Simulation summary

Calculations on rock-salt MgO with 1 Zr for Mg and 2 Li for Mg in 16 formula units (lowest arrangement found, stress-free, space group Cm, pseudocubic axes a ≤ b ≤ c) with r²SCAN+rVV10 (remark: this method missed its lab check) yield a soft-mode frequency (E ∥ a) of 327 1/cm, a soft phonon frequency for polarization along b of 323 1/cm, a frequency of the soft mode polarized along c of 327 1/cm, a fractional soft-mode contribution to ε$_{ion}$ along a of 0.09, a soft-mode fraction of the ionic dielectric constant along b of 0.14 and a proportion of the ionic dielectric response along c arising from the soft phonon of 0.12.

With DFT (PBEsol), we obtain for a (110) superlattice of perovskite BaTiO3 and BaSnO3 (2 and 2 cation planes in turn, stress-free, space group Pma2, pseudocubic axes a ≤ b) (remark: the same calculation in r2SCAN+rVV10 missed its lab check; the cell is polar, so this may be a frozen ferroelectric's response) a soft-mode frequency (E ∥ a) of 76 1/cm, a soft phonon frequency for polarization along b of 76 1/cm, a frequency of the soft mode polarized along c of 132 1/cm, a fractional soft-mode contribution to ε$_{ion}$ along a of 0.15, a soft-mode fraction of the ionic dielectric constant along b of 0.15 and a proportion of the ionic dielectric response along c arising from the soft phonon of 0.27.

With r²SCAN+rVV10, we obtain for perovskite CaTiO$_{3}$ with 1 In substituting for Ti and 1 H interstitial per 8 formula units (most favorable arrangement found, cell and ions relaxed, space group P1, referred to pseudo-cubic axes a ≤ b ≤ c) (remark: this method missed its lab check; the cell is polar, so this may be a frozen ferroelectric's response) a soft-mode frequency (E ∥ a) of 120 1/cm, a soft phonon frequency for polarization along b of 67 1/cm, a frequency of the soft mode polarized along c of 237 1/cm, a fractional soft-mode contribution to ε$_{ion}$ along a of 0.23, a soft-mode fraction of the ionic dielectric constant along b of 0.79 and a proportion of the ionic dielectric response along c arising from the soft phonon of 0.07.

Calculations on Ca-substituted rocksalt BaO (2 Ca_Ba per 16-f.u. cell) (one quasi-random cell, stress-free, space group Fmm2, pseudocubic axes a ≤ b ≤ c) with DFT (PBEsol) (remark: the same calculation in r2SCAN+rVV10 missed its lab check; functionals disagree on whether it's polar; the cell is polar, so this may be a frozen ferroelectric's response) yield a soft-mode frequency (E ∥ a) of 26 1/cm, a soft phonon frequency for polarization along b of 26 1/cm, a frequency of the soft mode polarized along c of 106 1/cm, a fractional soft-mode contribution to ε$_{ion}$ along a of 0.47, a soft-mode fraction of the ionic dielectric constant along b of 0.47 and a proportion of the ionic dielectric response along c arising from the soft phonon of 0.11.